First-principles data

optB88-vdW//rev-vdW-DF2 predicts that cyclo[CH2CH2CH2CH2CH2CH2CH2CH]* → cyclo[CH2CH2CH2CH2CH2CH2CHCH]* + H* on Si-terminated PtSi(011) (b < a < c) (remark: the same calculation in rev-vdW-DF2 missed its lab check) has an activation barrier relative to the adsorbed reactant of 1.20 eV.

RPBE//rev-vdW-DF2 predicts that the reaction AlH(N(CH3)2)2* → Al(N(CH3)2)2* + H* on Al/Ni-terminated NiAl(110) has an activation barrier relative to the adsorbed reactant of 0.16 eV and a transition-state energy relative to the gas-phase reactant of -1.01 eV.

RPBE//rev-vdW-DF2 predicts that the elementary step cyclo[C(CHCH3)CHCHCHCH]* → cyclo[C(CHCH3)CCHCHCH]* + H* on the Ni/Si-terminated NiSi(111) surface (remark: the surface itself rearranges) has an activation barrier relative to the adsorbed reactant of 1.85 eV and a transition-state energy relative to the gas-phase reactant of 0.89 eV.

optB88-vdW//rev-vdW-DF2 gives the reaction CH3NH* → CH3N* + H* on Mo(321) (remark: the same calculation in rev-vdW-DF2 missed its lab check) an activation barrier relative to the adsorbed reactant of 1.01 eV.